F6Li2Ti (P-31m) by DFT (r2SCAN) (remark: doubtful) => hole mass (harmonic mean over directions) 2.187 m_e
C2InMo4Zn (P-6m2) by DFT (PBEsol) (remark: without LO-TO splitting) => top optical phonon 625 cm⁻¹